Simulation summary

## InGaSb₂ (Pmc2₁), (110) surface, 3.9 Å film
GGA-PBEsol results
electron affinity: 3.74 eV

## ScZrTi₂P₂ (I4mm), (100) surface, 5.5 Å film
HSE results
calculated VBM–CBM gap: 0.00 eV

## Sr2Pt5Ag5 (Pmmm), Ni substituting for Pt (next to 5 Ag and 3 Pt), 1 in 10
r²SCAN results
DOS within ~0.4 eV of E_F: 0.400 states/eV per atom

## Si11C (P-4m2), neutral Cu interstitial, 48-atom cell
GGA-PBEsol results
DOS within ~0.4 eV of E_F: 0.124 states/eV per atom

## Ba₂Sr₃Ga₅Sn (P-6m2), Baᵢ× center, 33-atom cell, from the pure elements
r²SCAN results
remark: doubtful
defect formation energy: 3.35 eV

## MgB (R-3m), neutral B vacancy, 52-atom cell, B-rich
GGA-PBEsol results
defect formation energy: 2.19 eV

## TiCoSi (Pnma)
r²SCAN results
formation energy per atom: -0.78 eV per atom

## TaRuGe (P-6m2), (11-20) surface, 10.6 Å film
r²SCAN+rVV10 results
workfunction: 4.63 eV

## Chevrel-phase NaMo₆Se₈, S(Se) center (next to 4 Mo), 1 in 16
r²SCAN results
a: 9.676 Å
c-axis length: 11.70 Å
mean dopant–neighbour distance over the 4 closest atoms: 2.510 Å
change in cell volume per atom: -0.315 %

## NiAlP (F-43m), (110) surface, 7.7 Å film
HSE results
remark: doubtful: it includes the strain energy of another functional's geometry
specific surface energy: 1.18 J/m2

## Bi5SbSe3Te6 (Cm), sheet, 2 layers
DFT-LDA results
remark: doubtful
electron affinity: 4.88 eV

## InGa₅Se₅S (Cm)
DFT-LDA results
calculated direct band gap: 0.714 eV

## SrMg4Ga2 (Cmmm)
r²SCAN results
formation energy per atom: -0.27 eV per atom

## Mg₂MnI₆ (P-31m), 2D sheet, 2 layers
r²SCAN+rVV10 results
maximum site-projected spin moment: 4.632 μ_B

## Zr₃S₂Se₃Te (Cm), 2D sheet, 1 layer
DFT-LDA results
E_vac − E_VBM: 5.40 eV

## MnCr₂GeS₆ (R3)
DFT-LDA results
remark: doubtful: the moment doesn't fit the electron count, so bands are partly filled on this k-mesh
maximum site-projected spin moment: 3.757 μ_B